1. N at the asymmetric 31° grain boundary (-5 -3 4)/(-3 2 1) in θ-CuAl2, lowest arrangement found, 3.63 solute atoms per nm²: DFT-r2SCAN (remark: not checked against measurements; the solute changed the boundary's structure) mean segregation energy E_seg per solute atom referenced to the lowest-energy site in bulk CuAl₂ (negative = favorable) -0.35 eV